HSE06 run on V_W+H_ad defect complex in freestanding 2H-WS2 (monolayer) (remark: a lower bound, as the guest's own compounds aren't counted; not checked against measurements) finished: E_f (q = 0, W-rich, μ_H from H2 gas) = 6.88 eV, E_f (q = 0, S-rich, μ_H from H2 gas) = 4.13 eV